Computed values

Formula & Space group & Method & Formation energy [eV/atom] & lab value \\
\hline
LiY6S8 & Fm-3m & r2SCAN & -2.3 & - \\
beta-BiI & - & r²SCAN+rVV10 & -0.3 & formation enthalpy = -13.33 kcal/mol, or -0.289 eV/atom (298 K) \\
ScV2O6 & Cm & HSE06 & -2.8 & - \\
Sr2VO(AsO4)2 & Cc & HSE06 & -2.3 & - \\
TiMo & Cmmm & r2SCAN & -0.1 & - \\
Sc5S7 & C2/m & r2SCAN & -2.2 & - \\
Na3PtO4 & P2/c & r2SCAN & -1.3 & - \\
Sr2AlSbO6 & Fm-3m & r2SCAN & -2.8 & - \\
dugganite-type Pb3Mn3(TeO6)(PO4)2 & - & r2SCAN & -1.9 & - \\
C36 TiCo2 & P6_3/mmc & r2SCAN & -0.2 & - \\
Ta8CN7 & Fm-3m & r2SCAN & -0.9 & - \\
BaZnGe & P63/mmc & r2SCAN & -0.6 & - \\
ThCr2Si2-type KNi2Se2 & - & r2SCAN & -0.6 & - \\
ZrMn6GaGe5 & P-6m2 & r2SCAN & -0.3 & - \\
Li2GeVO5 & P4/nmm & r2SCAN & -2.3 & - \\
Mn2ZnN & Cmcm & r2SCAN & -0.4 & - \\